Crystal; Space group; Case; Method; Remark; Result
BaTaSe3; P63/mmc; (10-10) surface; r2SCAN+rVV10; -; surface energy per unit area 0.38 J m-2
Zr7N8; P-1; F_{i} defect; r²SCAN; -; "interstitial fluorine binding energy 1.80 eV; volume occupied by a single inserted F atom 7.9 Å3; ΔM_tot of the cell on adding one F atom 0.00 μ_B"
InNi6Si; P4/mmm; -; r²SCAN; the magnetic order is undecided; "maximum atomic magnetic moment μ_max 0.45 μ_B; magnetic polarization J 0.00 T; abs((N_↑ − N_↓)/(N_↑ + N_↓)) at E_F 0.00 %; energy by which FM order is favored over the best competing order -1 meV per magnetic atom"
FeCsF3; C2/c; -; r2SCAN+U; -; "theoretical density 5.00 g cm⁻³; decomposition energy ΔE_d (compound minus competing phases) -18 meV per atom"
PtSr3Sb2; Pnma; -; the study of doping limits (r2SCAN+rVV10, against HSE06's band edges); -; "n-type pinning energy below the CBM -0.70 eV; p-type pinning energy relative to the VBM -0.82 eV; minimum of the electron and hole doping limits -0.82 eV"
Nb5Si2As; I4/mcm; (211) surface; r²SCAN; -; surface energy per unit area 2.30 J m-2
Pt5Fe; Cmmm; (131) surface; r²SCAN; -; adsorption energy of intact H2S (r²SCAN) -0.83 eV
MnLi2O2; P-3m1; (0001) surface; r²SCAN; on (0001), C next to Li, H to O; r²SCAN co-adsorption energy of adjacent CH4 fragments 1.52 eV
Zn3La4O9; C2/c; -; r²SCAN; -; ΔE_f -2.74 eV atom⁻¹
FeRh5Al6; Immm; -; r²SCAN; -; "shear modulus 126 GPa; elastic modulus 313 GPa"
Ti3Pd; Pm-3n; -; r²SCAN; the magnetic order is undecided; "maximum atomic magnetic moment μ_max 0.44 μ_B; magnetic polarization J 0.09 T; abs((N_↑ − N_↓)/(N_↑ + N_↓)) at E_F 1 %; energy by which FM order is favored over the best competing order -6 meV per magnetic atom"
magnesium carbodiimide; R-3m; -; r²SCAN; -; "self-trapped hole level depth 1.34 eV; self-trapped hole (STH) binding energy 0.18 eV"
CuCoZr2Ge2; Pmc2_1; -; r2SCAN+rVV10; -; "shear modulus 84 GPa; elastic modulus 211 GPa"
TiCoSi; Pnma; (210) surface; r²SCAN; -; work function φ 4.62 eV
Mg3ZnS4; P-43m; -; r²SCAN; -; ion-clamped dielectric constant (r²SCAN) 4.13
Mo2Ta2O11; R-3m; -; DD-RSH-CAM with spin-orbit coupling; -; computed energy by which the lowest direct gap exceeds the band gap with the DD-RSH-CAM functional 0.00 eV
SnRb4O4; P-1; -; the Bethe-Salpeter equation (on r2SCAN's bands); -; "Bethe-Salpeter binding energy E_b of the first singlet exciton 0.903 eV; E(first bright exciton) − E(S_1) 249 meV; E(first non-dark singlet) − E(S_1) 59 meV; total oscillator strength per unit volume of the lowest-energy bright exciton 0.80 per nm³; oscillator strength of the first bright exciton along its strongest polarization direction 2.4 per nm³; E(S_1) − E(T_1) 245.4 meV"
Ti4Sr3BaO12; I4mm; Bi_{Ti} defect; the study of a defect (r2SCAN, along one configuration coordinate); -; "FWHM of the defect emission band at room temperature 0.63 eV; Huang-Rhys factor of the defect 9.6"
Cu8AuB7C32N32; P-42m; -; r²SCAN; -; V/N 15.8 Å³ per atom
WMoO6; Amm2; -; an optimally tuned hybrid (PBE-based, with a spin-orbit correction); -; computed smallest vertical gap minus fundamental gap at the optimally tuned hybrid level 0.13 eV
ZnHg3Te4; P-43m; -; HSE06+D3; -; "computed smallest direct band-gap energy E_g,dir 0.61 eV; computed E_g (with SOC) 0.30 eV; theoretical density 7.67 g cm⁻³; decomposition energy ΔE_d (compound minus competing phases) 6 meV per atom"
In3Au10; P6_3/m; -; r²SCAN; -; "shear modulus 18 GPa; elastic modulus 52 GPa"
Ca3CoC3N3; P6_3/m; -; the study of doping limits (r2SCAN, against HSE06's band edges); -; "n-type pinning energy below the CBM 0.204 eV; p-type pinning energy relative to the VBM 0.85 eV"
Al2BaSb2O7; R32; -; r²SCAN; -; ΔE_f -2.55 eV atom⁻¹